Task: estimate the r2SCAN on HSE06 geometries result for a zirconium–copper defect pair (Zr_Hf–Cuᵢ) in monoclinic HfO₂ (charge +2, spin 1/2, about C1 symmetry, nucleus: O with 1 Cu at 1.90 Å and 3 Hf at 2.14 to 2.20 Å, 1.9 Å from the atom with the most spin, the lower in isotropic coupling's size of 2 such) (remark: in a test radical the isotropic part was over 25% off the all-electron value).
Answer: isotropic part of the ¹⁷O hyperfine tensor -36.0 MHz and ¹⁷O dipolar hyperfine coupling T (A∥ = a_iso + 2T) -18.6 MHz

Task: estimate the HSE06 (relaxed in HSE06) result for H interstitial in amorphous In-Ge-O (In:Ge = 5:1) (remark: a learned potential made the glass; not checked against measurements; in r2SCAN it would probably ionise first at some sites).
Answer: SD over sites of the lowest one-hop barrier, H moving among the metal atoms, q = -1 0.30 eV

Q: What does DFT-r2SCAN give for a boron interstitial defect (Bᵢ) in cubic Mo₃Al in Pm-3n, no. 223 (ground-state configuration, B adjacent to 5 Mo and 2 Al)?
A: The shortest B-Mo interatomic distance is 1.94 Å, the shortest B-Al interatomic distance is 2.25 Å and the B offset from the nearest ideal Mo position is 1.52 Å.

Task: estimate the G0W0@ωB97X-D3(BJ)//ωB97X-D3(BJ) result for gaseous [ZnBr2]2 (name: zinc dibromide dimer) (remark: not checked against measurements).
Answer: IE of occupied level 8, numbered from the top with degenerate levels merged 12.7 eV, IE of occupied level 9, numbered from the top with degenerate levels merged 14.0 eV, IE of occupied level 10, numbered from the top with degenerate levels merged 14.4 eV, IE of occupied level 11, numbered from the top with degenerate levels merged 18.5 eV, IE of occupied level 12, numbered from the top with degenerate levels merged 23.8 eV and IE of occupied level 13, numbered from the top with degenerate levels merged 24.9 eV

Task: estimate the r2SCAN-D4/SMD//B3LYP-D4 result for H₃O⁺-driven hydrolytic Si–C bond breaking in aqueous solution for SiF₃–CH₂OH, a cluster model of an unexposed or plasma-treated low-k film (3 additional explicit water molecules, 1 M etchant, associative mechanism) (remark: this method missed its lab check; the change with temperature is unreliable; probably too high, as the hydronium must stay beside the bond).
Answer: lg(k/s⁻¹) per bond from Eyring theory at 80 °C and c(etchant) = 1 mol/L -10.4 and lg(k/s⁻¹) per bond from Eyring theory at 160 °C and c(etchant) = 1 mol/L -8.2

Q: What does LAK on r2SCAN geometries give for an H atom (neighbours Ga at 1.64 Å (which has 4 O), Ga at 1.73 Å (4 O); nearest O at 2.33 and 2.53 Å) at an O vacancy holding one H (charge -1; as H on metal; the missing O was bonded to 3 Ga; nearest metals Ga at 1.5 Å, Ga at 2.0 Å, Zn at 2.7 Å, Ga at 2.8 Å and Zn at 3.4 Å) in amorphous Ga-Zn-O with Ga:Zn = 2:1 (remark: such values missed their lab check, which had only other elements; a learned potential made the glass; metals trap two of the electrons)?
A: The NQCC C_Q for ²H is 0.085 MHz and the electric field gradient asymmetry parameter is 0.27.

Task: estimate the rev-vdW-DF2 result for I adatom on Si-terminated IrSi(011) (b < a < c setting) with 2.5 CH₂CHCH₂ nm⁻² preadsorbed (surface cell area 1.57 nm²).
Answer: shortest interfacial I–Ir bond, adsorbate I to surface Ir 2.76 Å and shortest interfacial I–Si bond, adsorbate I to surface Si 3.12 Å

Task: estimate the r2SCAN with HSE06 band edges result for a silver interstitial defect (Agᵢ) in normal spinel MgAl₂O₄ (Δμi = 0 for all elements, relative to the elemental phases) (remark: a lower state may be missing; not checked against measurements).
Answer: formation energy with the Fermi level at midgap 6.60 eV and favored charge state for the Fermi level at the gap center 1 e

Q: What does HSE06 on r2SCAN geometries give for a Zn atom (bonded to 5 O; to 4 O without the defect; 3.13 Å from the defect) at an O vacancy (charge 0; the missing O was bonded to 2 In and 2 Zn; nearest metals In at 1.4 Å, Zn at 1.7 Å, In at 2.6 Å, Zn at 2.7 Å and Zn at 3.0 Å) in amorphous In-Zn-O with In:Zn = 1:1 (remark: such values missed their lab check; a learned potential made the glass; it may ionize in a larger cell)?
A: The ⁶⁷Zn quadrupole coupling C_Q (eQV_zz/h) is -21.6 MHz.

Task: estimate the HISS + one-dimensional multiphonon theory with HSE06 coupling result for a scandium–hydrogen defect pair (Sc_Hf–Hᵢ) in HfZrO₄ in Pc, no. 7 (total magnetic moment 1 μB for q = +1 and 0 μB for q = 0, metastable configuration at q = +1) (remark: the host also self-traps holes; such values missed their lab check badly, and real capture can be far faster).
Answer: direct MPE hole capture cross section at 300 K (initial charge 0) 1.3e-14 cm²

Task: estimate the r2SCAN ΔSCF result for a hafnium–vacancy defect pair (HfAl–VO) in rhombohedral LaAlO₃ in R-3c, no. 167 (charge +1, atom: O with 1 Al at 1.86 Å, 1 Hf at 2.01 Å and 4 La at 2.59 to 2.93 Å, 2.0 Å from the defect) (remark: such values missed their lab check).
Answer: O 1s binding energy shift with respect to the pristine bulk 0.44 eV, O 1s BE shift due to initial-state effects, relative to the perfect lattice 0.63 eV and final-state term of the O 1s CLS (referenced to the defect-free bulk) -0.19 eV

Task: estimate the r2SCAN with HSE06 band edges result for an iron-for-lanthanum substitution (FeLa) in A-type La₂O₃ (growth conditions chosen to minimise the dopant's formation energy, chemical potentials of -3.12 eV (Fe) and -7.53 eV (La) referenced to the elements) (remark: not checked against measurements).
Answer: E_f(q = -3, EF = E_VBM) 13.84 eV and formation energy with the Fermi level at midgap 1.26 eV